DFT results

1. hydroxylated wurtzite ZnO(10-10), with 3.0 terminal OH, 3.0 bridging OH and 3.0 H2O per nm², Zr atom (in C6H18N3Zr; bonded to 3 N, and to 2 O of the surface) of the adsorbed product of the step O-H* + Zr(NMe2)4 → O-Zr(NMe2)3* + HNMe2, coverage 0.75 per nm²: PBEsol ΔSCF on r2SCAN+rVV10 geometries (remark: its lab check passed, but had no case like this; its calibration, in a metal, may not carry over; the product may have lower forms; less sure for a transition metal in a compound) Zr 3d5/2 binding energy (referenced to the vacuum level of the adsorbate-free surface, calibrated to one measured line) 184.71 eV